Task: estimate the transition-state theory on ωB97M-V//r2SCAN+rVV10 result for tricarbonyl(trimethylenemethane)ruthenium adsorbed on F-terminated amorphous HfO2 (6.7 F nm⁻²) (1.19 nm² surface unit cell) (remark: not checked against measurements; one patch of a glass that a learned potential made; the slab has a lower form).
Answer: Arrhenius activation energy of molecular desorption at 250 °C 0.98 eV, log10 of the molecular desorption rate constant in s⁻¹ at 150 °C 6.0, log10 of the molecular desorption rate constant in s⁻¹ at 250 °C 8.2, log10 of the molecular desorption rate constant in s⁻¹ at 350 °C 9.7 and log10 of the molecular desorption rate constant in s⁻¹ at 450 °C 10.8

Q: What does transition-state theory on optB88-vdW//r2SCAN+rVV10 give for WOCl4 adsorbed on a full inhibitor layer of aniline (bound by aniline → C6H6N* + ½ H2; 2.7 per nm²), less one molecule per cell, on clean (110) facet of W (1.48 nm² surface unit cell) (remark: not checked against measurements; with estimated vibrations)?
A: The Arrhenius activation energy of molecular desorption at 400 °C is 4.35 eV, the log10 of the molecular desorption rate constant in s⁻¹ at 250 °C is -24.2, the log10 of the molecular desorption rate constant in s⁻¹ at 400 °C is -14.9 and the log10 of the molecular desorption rate constant in s⁻¹ at 550 °C is -8.9.